crystal  case  method  result
the first transition state in the aqueous cleavage of the Si-N bond of SiF-NH at a corner of the cage Si4(NH)6, whose other corners bear H (a cluster model of silicon nitride) by F⁻  3 further explicit waters, etchant at 1 mol/L, associative path; at this point: Si-F forms  ωB97M-V/SMD//B3LYP-D4  WBI of the Si–N bond to the leaving group 0.73; IAO net charge q(Si) of the central atom 1.82 e; IAO-derived partial atomic charge on the N being displaced -1.17 e; Wiberg bond order of the Si–F bond being formed 0.15
the second transition state in the aqueous cleavage of the Si-N bond of SiF3-N(SiH3)2 (a cluster model of silicon nitride) by NH2O⁻  3 further explicit waters, etchant at 1 mol/L, associative path; at this point: Si-O forms and H transfer  ωB97M-V/SMD//B3LYP-D4  WBI of the Si–N bond to the leaving group 0.69; IAO net charge q(Si) of the central atom 1.93 e; IAO-derived partial atomic charge on the N being displaced -1.34 e; Wiberg bond order of the Si–O bond being formed 0.07
first intermediate in the aqueous cleavage of the Si-N bond of Si(NH2)2(OH)-NHSiH3 (a cluster model of silicon nitride) by water (helped by ethylenediamine)  3 further explicit waters, etchant at 1 mol/L, associative path; at this point: adduct  ωB97M-V/SMD//B3LYP-D4  WBI of the Si–N bond to the leaving group 0.71; IAO net charge q(Si) of the central atom 1.73 e; IAO-derived partial atomic charge on the N being displaced -1.18 e
second intermediate in the aqueous cleavage of the Si-N bond of Si(OPO(OH)2)(OH)2-NHSiH3 (a cluster model of nitride in phosphoric acid) by F⁻  3 further explicit waters, etchant at 1 mol/L, associative path; at this point: adduct  ωB97M-V/SMD//B3LYP-D4  WBI of the Si–N bond to the leaving group 0.40; IAO net charge q(Si) of the central atom 1.90 e; IAO-derived partial atomic charge on the N being displaced -0.95 e; WBI(Si–F, new bond) 0.52
silicon nitride cluster model Si(NH2)2(OH)-NHSiH3 in the second intermediate state of its Si–N bond-breaking reaction with HF in water  3 further explicit waters, etchant at 1 mol/L, associative path; at this point: adduct  ωB97M-V/SMD//B3LYP-D4  WBI of the Si–N bond to the leaving group 0.75; IAO net charge q(Si) of the central atom 1.77 e; IAO-derived partial atomic charge on the N being displaced -1.19 e
fifth intermediate in the aqueous cleavage of the Si-N bond of Si(NH2)2F-NHSiH3 (a cluster model of silicon nitride) by acid hydrolysis with H3O⁺  6 further explicit waters, etchant at 1 mol/L, associative path; at this point: adduct  ωB97M-V/SMD//B3LYP-D4  WBI of the Si–N bond to the leaving group 0.62; IAO net charge q(Si) of the central atom 1.80 e; IAO-derived partial atomic charge on the N being displaced -1.16 e
TS2 for Si–N bond cleavage in Si(NH2)2(OH)–NHSiH3 (silicon nitride cluster model) by H2PO4⁻ in water  3 further explicit waters, etchant at 1 mol/L, associative path; at this point: H transfer  ωB97M-V/SMD//B3LYP-D4  WBI of the Si–N bond to the leaving group 0.54; IAO net charge q(Si) of the central atom 1.77 e; IAO-derived partial atomic charge on the N being displaced -1.08 e
third saddle point on the path by which the OH⁻ anion cleaves the Si–N bond of the silicon nitride model compound Si(NHSiH3)2(NH2)-NH2 in water  3 further explicit waters, etchant at 1 mol/L, associative path; at this point: Si-N breaks  ωB97M-V/SMD//B3LYP-D4  WBI of the Si–N bond to the leaving group 0.23; IAO net charge q(Si) of the central atom 1.73 e; IAO-derived partial atomic charge on the N being displaced -0.79 e
the third transition state in the aqueous cleavage of the Si-N bond of Si(NH2)2F-NHSiH3 (a cluster model of silicon nitride) by acid hydrolysis with H3O⁺  1 further explicit water, etchant at 1 mol/L, associative path; at this point: Si-O forms and H transfer  ωB97M-V/SMD//B3LYP-D4  WBI of the Si–N bond to the leaving group 0.54; IAO net charge q(Si) of the central atom 1.82 e; IAO-derived partial atomic charge on the N being displaced -1.10 e; Wiberg bond order of the Si–O bond being formed 0.40
the first intermediate in the aqueous cleavage of the Si-N bond of Si(NHSiH3)(NH2)2-NHSiH3 (a cluster model of silicon nitride) by HF2⁻  3 further explicit waters, etchant at 1 mol/L, associative path; at this point: adduct  ωB97M-V/SMD//B3LYP-D4  WBI of the Si–N bond to the leaving group 0.71; IAO net charge q(Si) of the central atom 1.75 e; IAO-derived partial atomic charge on the N being displaced -1.18 e; WBI(Si–F, new bond) 0.45
fifth transition state in the aqueous cleavage of the Si-N bond of Si(NH2)2(OH)-NHSiH3 (a cluster model of silicon nitride) by water  3 further explicit waters, in pure water, associative path; at this point: Si-N breaks  ωB97M-V/SMD//B3LYP-D4  WBI of the Si–N bond to the leaving group 0.22; IAO net charge q(Si) of the central atom 1.77 e; IAO-derived partial atomic charge on the N being displaced -0.96 e
sixth transition state in the aqueous cleavage of the Si-N bond of Si(SiH3)(NH2)2-NHSiH3 (a cluster model of silicon-rich nitride) by HF  3 further explicit waters, etchant at 1 mol/L, associative path; at this point: Si-N breaks  ωB97M-V/SMD//B3LYP-D4  WBI of the Si–N bond to the leaving group 0.19; IAO net charge q(Si) of the central atom 1.46 e; IAO-derived partial atomic charge on the N being displaced -0.97 e
silicon nitride cluster model Si(NH2)F2-NHSiH3 in the second intermediate state of its Si–N bond-breaking reaction with H3PO4 in water  3 further explicit waters, etchant at 1 mol/L, associative path; at this point: adduct  ωB97M-V/SMD//B3LYP-D4  WBI of the Si–N bond to the leaving group 0.63; IAO net charge q(Si) of the central atom 1.85 e; IAO-derived partial atomic charge on the N being displaced -1.14 e
the second transition state in the aqueous cleavage of the Si-N bond of Si(NH2)F2-NH2 (a cluster model of silicon nitride) by water  3 further explicit waters, in pure water, associative path; at this point: H transfer  ωB97M-V/SMD//B3LYP-D4  WBI of the Si–N bond to the leaving group 0.71; IAO net charge q(Si) of the central atom 1.88 e; IAO-derived partial atomic charge on the N being displaced -1.01 e
fifth intermediate in the aqueous cleavage of the Si-N bond of Si(NH2)F2-NH2 (a cluster model of silicon nitride) by F⁻  3 further explicit waters, etchant at 1 mol/L, associative path; at this point: adduct  ωB97M-V/SMD//B3LYP-D4  WBI of the Si–N bond to the leaving group 0.46; IAO net charge q(Si) of the central atom 1.92 e; IAO-derived partial atomic charge on the N being displaced -0.79 e; WBI(Si–O, new bond) 0.58
second intermediate (INT2) in Si-N bond cleavage by OH⁻(aq) in silicon nitride represented by the cluster Si(OH)2F-NHSiH3  3 further explicit waters, etchant at 1 mol/L, associative path; at this point: adduct  ωB97M-V/SMD//B3LYP-D4  WBI of the Si–N bond to the leaving group 0.38; IAO net charge q(Si) of the central atom 1.89 e; IAO-derived partial atomic charge on the N being displaced -0.96 e
seventh transition state in the aqueous cleavage of the Si-N bond of Si(NH2)3-NHSiH3 (a cluster model of silicon nitride) by water (helped by H2SO4)  3 further explicit waters, etchant at 1 mol/L, its parts already together, associative path; at this point: Si-N breaks  ωB97M-V/SMD//B3LYP-D4  WBI of the Si–N bond to the leaving group 0.11; IAO net charge q(Si) of the central atom 1.80 e; IAO-derived partial atomic charge on the N being displaced -1.02 e
the first intermediate in the aqueous cleavage of the Si-N bond of Si(NH2)2F-NHSiH3 (a cluster model of silicon nitride) by F⁻  6 further explicit waters, etchant at 1 mol/L, associative path; at this point: adduct  ωB97M-V/SMD//B3LYP-D4  WBI of the Si–N bond to the leaving group 0.71; IAO net charge q(Si) of the central atom 1.79 e; IAO-derived partial atomic charge on the N being displaced -1.17 e; WBI(Si–O, new bond) 0.40
the fourth transition state in the aqueous cleavage of the Si-N bond of SiF3-NHSi(OH)3 (a cluster model of silicon nitride) by HF2⁻  3 further explicit waters, etchant at 1 mol/L, associative path; at this point: Si-N breaks and H transfer  ωB97M-V/SMD//B3LYP-D4  WBI of the Si–N bond to the leaving group 0.06; IAO net charge q(Si) of the central atom 2.04 e; IAO-derived partial atomic charge on the N being displaced -1.04 e
fifth intermediate in the aqueous cleavage of the Si-N bond of Si(NHSiH3)(NH2)2-NHSiH3 (a cluster model of silicon nitride) by HF2⁻  3 further explicit waters, etchant at 1 mol/L, associative path; at this point: adduct  ωB97M-V/SMD//B3LYP-D4  WBI of the Si–N bond to the leaving group 0.38; IAO net charge q(Si) of the central atom 1.75 e; IAO-derived partial atomic charge on the N being displaced -0.95 e; WBI(Si–F, new bond) 0.47
fifth transition state in the aqueous cleavage of the Si-N bond of Si(NH2)F2-N(SiH3)2 (a cluster model of silicon nitride) by water  3 further explicit waters, in pure water, associative path; at this point: Si-N breaks  ωB97M-V/SMD//B3LYP-D4  WBI of the Si–N bond to the leaving group 0.20; IAO net charge q(Si) of the central atom 1.90 e; IAO-derived partial atomic charge on the N being displaced -1.13 e
first intermediate formed when water, aided by NH3, cleaves the Si-N bond of the silicon nitride model cluster Si(NHSiH3)3-NH2 in aqueous solution  3 further explicit waters, etchant at 1 mol/L, associative path; at this point: adduct  ωB97M-V/SMD//B3LYP-D4  WBI of the Si–N bond to the leaving group 0.71; IAO net charge q(Si) of the central atom 1.68 e; IAO-derived partial atomic charge on the N being displaced -0.98 e; WBI(Si–O, new bond) 0.46
transition state of the first step of aqueous silicon–nitrogen bond cleavage by HF in the silicon nitride model compound Si(NH2)(OH)2–NHSiH3  3 further explicit waters, etchant at 1 mol/L, associative path; at this point: Si-F forms  ωB97M-V/SMD//B3LYP-D4  WBI of the Si–N bond to the leaving group 0.83; IAO net charge q(Si) of the central atom 1.87 e; IAO-derived partial atomic charge on the N being displaced -1.19 e; Wiberg bond order of the Si–F bond being formed 0.13
first transition state in the aqueous cleavage of the Si-N bond of SiCl(OH)2-NHSiH3 (a cluster model of nitride with leftover Cl) by OH⁻  3 further explicit waters, etchant at 1 mol/L, associative path; at this point: Si-O forms and H transfer  ωB97M-V/SMD//B3LYP-D4  WBI of the Si–N bond to the leaving group 0.76; IAO net charge q(Si) of the central atom 1.71 e; IAO-derived partial atomic charge on the N being displaced -1.19 e; Wiberg bond order of the Si–O bond being formed 0.14